First-principles data

According to LDA on r2SCAN+rVV10 geometries, La in place of Hf paired with a vacancy of O at the 180° domain wall on (010) in polar orthorhombic (Pca21) Hf0.5Zr0.5O2 (with the tetragonal pattern reversed and the polar layers in register, which is locally Pbca, cations ordered in planes that alternate along c, charge +1, defect at (0, 0, 0) and (0.25, -0.25, 0.25) of the non-polar parent's cell, 3-fold O site, one defect per 53 Å² of wall) (remark: not checked against measurements; the defect's form is only metastable; a lower form, in which an atom hops or much of the host moves, isn't counted; uncorrected for its images' field, which can attract the wall) has a domain-wall binding energy of the defect (positive = bound) of 0.065 eV.

At the r2SCAN+rVV10 level, wurtzite ZnO, 180° DW, (11$\bar{2}$0) wall plane, V_O at the wall (the armchair inversion boundary, charge 0, one defect per 116 Å² of wall) (remark: not checked against measurements) shows a domain-wall binding energy of the defect (positive = bound) of 0.097 eV and an absolute domain-to-domain energy difference of the defect of 0.000 eV.

At the r2SCAN+rVV10 level, B-for-Zn substitution at the (21-30) 180° domain wall of wurtzite-structure ZnO (an IDB* with a kink every 2½ cells, whose step moves those kinks, charge +1, one defect per 89 Å² of wall) (remark: not checked against measurements; uncorrected for its images' field, which can attract the wall) shows a domain-wall binding energy of the defect (positive = bound) of 0.193 eV and an absolute domain-to-domain energy difference of the defect of 0.000 eV.

At the r2SCAN+rVV10 level, Mn_Zn at the 180° domain wall parallel to (21$\bar{3}$0) in hexagonal wurtzite ZnO (an IDB* with a kink every 2½ cells, whose step moves those kinks, charge 0, one defect per 89 Å² of wall) (remark: not checked against measurements) shows a domain-wall binding energy of the defect (positive = bound) of 0.018 eV and an absolute domain-to-domain energy difference of the defect of 0.000 eV.

At the PBEsol on r2SCAN+rVV10 geometries level, a vacancy of N at the 180° domain wall on (11-20) in wurtzite GaN (the armchair inversion boundary, charge +1, one defect per 114 Å² of wall) (remark: not checked against measurements; uncorrected for its images' field, which can attract the wall) shows a domain-wall binding energy of the defect (positive = bound) of 0.282 eV and an absolute domain-to-domain energy difference of the defect of 0.000 eV.

At the PBEsol on r2SCAN+rVV10 geometries level, polar orthorhombic Pca2₁ HfO$_2$ with an O vacancy at the 180° domain wall on (010) (with the tetragonal pattern kept and the polar layers in register, charge +1, defect at (0.25, 0.25, 0.25) of the non-polar parent's cell, 4-fold O site, one defect per 53 Å² of wall) (remark: not checked against measurements; uncorrected for its images' field, which can attract the wall) shows a domain-wall binding energy of the defect (positive = bound) of 0.445 eV and an absolute domain-to-domain energy difference of the defect of 0.000 eV.

According to r2SCAN on r2SCAN+rVV10 geometries, Sn in place of Zn at the 180° domain wall on (21-30) in wurtzite ZnO (an IDB* with a kink every 2½ cells, whose step moves those kinks, charge +2, one defect per 89 Å² of wall) (remark: not checked against measurements; uncorrected for its images' field, which can attract the wall) has a domain-wall binding energy of the defect (positive = bound) of 0.294 eV and an absolute domain-to-domain energy difference of the defect of 0.000 eV.

According to LDA on r2SCAN+rVV10 geometries, substitutional La_Hf defect at the (010) 180° domain wall of Pca2_1 HfO$_2$ (with the tetragonal pattern reversed and the polar layers in register, which is locally Pbca, at +1% biaxial strain across the polar axis, charge -1, defect at (0, 0, 0) of the non-polar parent's cell, one defect per 53 Å² of wall) (remark: not checked against measurements; uncorrected for its images' field, which can attract the wall) has a domain-wall binding energy of the defect (positive = bound) of 0.076 eV and an absolute domain-to-domain energy difference of the defect of 0.000 eV.

At the HSE06 on r2SCAN+rVV10 geometries level, paired Al_Zr and V_O at the 180° DW on (010) in o-ZrO$_2$ (Pca2_1) (with the tetragonal pattern kept and the polar layers in register, charge +1, defect at (0, 0, 0) and (0.25, -0.25, -0.25) of the non-polar parent's cell, 3-fold O site, one defect per 54 Å² of wall) (remark: not checked against measurements; the wall slides freely from some places; uncorrected for its images' field, which can attract the wall) shows a domain-wall binding energy of the defect (positive = bound) of 0.366 eV.